Calculated properties

Task: estimate the DFT-PBE result for a Ru2PSb(010) slab (Pmn21, orthorhombic) (12.9 Å film).
Answer: work function 4.35 eV

Q: What does GFN1-xTB (tight binding) give for As on the S site (As_S) in a sheet of PtSSe (8.33% As)?
A: The density of states within about 0.4 eV of the Fermi level is 0.176 states/eV per atom.